Simulation summary

Task: estimate the DFT-r2SCAN result for an O atom (bonded to 1 Ga and 2 Zn; 3.10 Å from the defect) at interstitial H (charge +1; as a hydroxyl; nearest metals Ga at 2.4 Å, In at 2.7 Å, Ga at 2.8 Å, Zn at 2.9 Å and In at 3.5 Å) in amorphous InGaZnO4 of low density (5.53 g/cm³) (remark: not checked against measurements; a learned potential made the glass; without the cell's charged background, about 0.2 eV higher per unit of positive charge; with the core hole its sign may differ).
Answer: initial-state O 1s binding energy relative to the average for oxygen in the defect-free film -0.77 eV and change in the atom's initial-state O 1s binding energy on introducing the defect -0.30 eV